DFT results

We ran ωB97M-V//ωB97X-D3(BJ) on gaseous IrF3(NH2) (name: amidotrifluoroiridium) and found that its change in anion energy upon geometry optimization from the neutral structure is -0.29 eV.

We ran ωB97M-V//ωB97X-D3(BJ) on gaseous WClBr (name: bromochlorotungsten) (remark: a ground state's spin is unsure; the ion may have a lower form) and found that its change in anion energy upon geometry optimization from the neutral structure is -0.22 eV.